We ran r2SCAN+rVV10 on the Pd5 Te1(110) surface (space group #12) (film thickness 9.2 Å) (remark: doubtful: it includes the strain energy of another functional's geometry) and found that its specific surface energy is 1.37 J m-2.
When a neutral V interstitial in NbVI6 (space group P-31m) (24-atom cell) is calculated with r2SCAN+rVV10, the computed energy of the lowest unoccupied state relative to the highest occupied state is 0.000 eV.